Simulation summary

Compound  Space group  Functional  Remark  Result
cubic potassium hexafluorosilicate (110) grown on orthorhombic molybdenum trioxide (100)  -  r2SCAN+rVV10  -  work of separation 0.230 J/m²; shortest nearest-neighbor distance across the interface 2.74 Å; dipole potential step across the interface 0.148 eV
interface between platinum and InGaAs2(110)  -  r2SCAN with HSE06 band edges  this method failed a lab check: a barrier's change between two contacts on one III–V crystal; this method failed a lab check: a barrier's change between two nitrides or other such compounds on Si or Ge  Schottky barrier Φn 0.102 eV; Schottky barrier Φp 0.417 eV
tetragonal magnesium fluoride (110) grown on hexagonal silicon nitride (11-20)  -  r2SCAN+rVV10  -  work of separation 1.59 J/m²; shortest nearest-neighbor distance across the interface 1.71 Å; dipole potential step across the interface -0.363 eV
bcc lithium(110) grown on hexagonal scandium monotelluride (10-11)  -  r2SCAN+rVV10  -  work of separation 1.22 J/m²; shortest nearest-neighbor distance across the interface 2.71 Å; contact potential Vc -0.308 eV
tetragonal tin(110) on top of trigonal MgO2H2(0001)  -  r2SCAN+rVV10 with HSE06 band edges  this method failed a lab check: a barrier's change between two metals on one substrate  Schottky barrier Φn 5.11 eV; Schottky barrier Φp 1.43 eV
ErZrIr6 (001)  P4/mmm, tetragonal  DFT (r2SCAN)  -  surface energy γ 2.5 J/m²
Fm-3m RbCl(110) on R-3m SrCN2(01-12)  -  r2SCAN+rVV10  -  work of separation 0.413 J/m²; shortest nearest-neighbor distance across the interface 2.89 Å; dipole potential step across the interface -0.533 eV
MoSSe monolayer (S side down) in contact with vanadium diselenide  -  r2SCAN+rVV10  -  unrelaxed separation energy per unit area 0.317 J/m²; interfacial spacing 3.29 Å; work function Φ of the contact 5.22 eV; E_vac(with sheet) − E_vac(without sheet) -0.762 eV
Cmcm CaAg(111) on P63/mmc K3Sb(10-11)  -  r2SCAN+rVV10  -  shortest nearest-neighbor distance across the interface 2.98 Å; dipole potential step across the interface 1.77 eV
P42/mnm MgF2(110) on Pnma Ca3SiO(001)  -  r2SCAN+rVV10  -  work of separation 0.869 J/m²; shortest nearest-neighbor distance across the interface 2.33 Å; dipole potential step across the interface 0.991 eV
monoclinic gallium oxide (100) grown on cubic cadmium sulfide (100)  -  r2SCAN+rVV10  -  work of separation 0.545 J/m²; shortest nearest-neighbor distance across the interface 2.35 Å; dipole potential step across the interface 0.0990 eV
4H silicon carbide (10-10) grown on zircon-type gadolinium vanadate (110)  -  r2SCAN+rVV10  -  work of separation 1.36 J/m²; shortest nearest-neighbor distance across the interface 1.62 Å; dipole potential step across the interface 0.193 eV